Computed values

compound; space group; case; method; remark; result
Ni₂PdCo; P6̄m2, No. 187; -; r²SCAN; -; "unit-cell edge length a 2.578 Å; c-axis lattice parameter 8.252 Å"
B2 AlGd; Pm3̄m, No. 221; (110) surface plane, 7.6 Å thick layer; GGA-PBEsol; -; work function φ 3.56 eV
MoTiS₂Se₂; P3m1, No. 156; -; PBEsol+DMFT; -; "maximum long-time d-shell magnetic moment in the paramagnetic phase 0.078 μB; maximum short-time (τ = 0) d-shell moment 1.760 μB"
HfGe₂; C2/c, No. 15; point defect Sb_Ge (8-fold site), 1 of 20 replaced; r2SCAN+D3(BJ)-ATM; doubtful: it includes the strain energy of another functional's geometry; substitution energy E_sub 0.76 eV
MnPd2Ga; I4/mmm; (100) surface, 5.9 Å film; HSE; -; total magnetic moment per atom 1.19 μB per atom
Al₂ZnSc₃; P4/mmm, No. 123; (110) surface plane, 9.3 Å thick layer; r²SCAN; -; "avg. NN distance r_NN 2.874 Å; z_max − z_min of the slab's atomic positions 7.454 Å; separation of the closest pair of atoms 2.823 Å"
GaTlO₂; Ima2, No. 46; (010) surface plane, 8.0 Å thick layer; HSE; -; electron affinity 2.07 eV
Fe₈Ta₃Mg; P3m1, No. 156; point defect Vac_Ta (q = 0) (next to 12 Fe, 3 Mg and 1 Ta), 36-atom cell, chemical potentials of the pure elements; r²SCAN; -; ΔE_f 3.65 eV
Ir₃Ru₂NiBa₃Sb₂As₄; P1, No. 1; -; r2SCAN+rVV10; doubtful: it includes the strain energy of another functional's geometry; energy of mixing ΔE_mix (reference states: Ba₃NiRu₂Ir₃As₆ and Ba₃NiRu₂Ir₃Sb₆, both in space group F222) 13.25 meV atom⁻¹
Ca3Ni2Ga4; C2/m; (010) surface, 8.6 Å film; LDA; -; density of states N(E) averaged over approximately E_F ± 0.2 eV 0.561 states/eV per atom
AuCrSe₄; P2/m, No. 10; point defect Au_Se (q = 0) (next to 2 Cr and 1 Se), 24-atom cell, chemical potentials of the pure elements; r2SCAN+rVV10; doubtful: it includes the strain energy of another functional's geometry; ΔE_f 1.47 eV
Cd4HgS4Se; Cm; (010) surface, 8.3 Å film; Stillinger-Weber (force field); -; surface energy σ 0.83 J/m2